DFT results

When C<sub>12</sub>H<sub>12</sub>CaN<sub>2</sub>O<sub>8</sub> [P2<sub>1</sub>/c, no. 14] is calculated with r²SCAN+rVV10, the energy cost of exfoliation per unit area (ΔE<sub>exf</sub>) is 28.7 meV Å⁻², the per-atom exfoliation energy is 35 meV atom⁻¹, the exfoliation energy of the unrelaxed monolayer is 35.9 meV Å⁻² and the monolayer ionization energy is 6.08 eV. When CuAsO<sub>3</sub> (2-1-19) [R-3, no. 148] (top layer CuAsO<sub>2</sub> (out of Cu<sub>2</sub>As<sub>2</sub>O<sub>5</sub>), then O) is calculated with r²SCAN, the surface energy per unit area is 0.31 J m⁻². When a missing S atom in Ta<sub>2</sub>Cu<sub>3</sub>Tl<sub>3</sub>S<sub>8</sub> [C2, no. 5] (on the 4c site with fractional coordinates (0.17, 1.0, 0.93)) is calculated with HSE (remark: further charges may be stable), the double acceptor level (2-/1-) above E<sub>v</sub> is 2.53 eV and the double acceptor level (2-/1-) below E<sub>c</sub> is 0.09 eV. We ran r²SCAN on FeLa<sub>3</sub>SiS<sub>7</sub> (11-20) [P6<sub>3</sub>, no. 173] (top layer La, then La and S, from the bulk band edges) and found that its valence band maximum below the vacuum level is 2.51 eV. We ran r²SCAN+U on a random alloy of Ni0.5Mn0.5MoO4 [P2/c] and found that its average sphere-integrated spin moment magnitude per Mn atom is 4.06 μ_B and its average sphere-integrated spin moment magnitude per Ni atom is 1.70 μ_B. We ran r²SCAN+rVV10 on a random alloy of Bi2Sb6Te9 [R-3m] and found that its average NN distance d(Bi–Bi) is 3.06 Å, its average Bi–Sb bond length is 2.98 Å, its average Bi–Te bond length is 3.14 Å, its average NN distance d(Sb–Sb) is 2.91 Å and its average Sb–Te bond length is 3.09 Å. When a random alloy of Cu2HgGe0.267Sn0.733S4 [I-42m] is calculated with r²SCAN, the average Ge–S bond length is 2.27 Å and the average Sn–S bond length is 2.44 Å. When La incorporated on the Ca sublattice in Sn<sub>2</sub>CdCaSe<sub>4</sub> [P2/m, no. 10] is calculated with r²SCAN+rVV10 with HSE06 band edges, the donor level (0/1+) above E<sub>v</sub> is 0.27 eV and the donor level (0/1+) below E<sub>c</sub> is 0.00 eV. When thortveitite-type zinc diphosphate is calculated with r²SCAN with HSE06 band edges (remark: only lower bounds), the p-type limit of E<sub>F</sub> − E<sub>V</sub> is 1.26 eV and the n-type doping limit below the CBM is 1.58 eV. When RhY<sub>3</sub>Si<sub>3</sub> (0 0 1) [C2/m, no. 12] (top layer Y, then Rh) is calculated with r²SCAN, the WF is 2.79 eV. We ran r²SCAN on pyrochlore Ir<sub>2</sub>La<sub>2</sub>O<sub>7</sub> and found that its heat of formation is -2.21 eV per atom. When Sn incorporated on the Sb sublattice in BaSb<sub>2</sub>B<sub>2</sub>O<sub>7</sub> [R32, no. 155] (under the most favorable growth conditions for the defect) is calculated with r²SCAN with HSE06 band edges, the defect formation energy at mid-gap is 1.74 eV.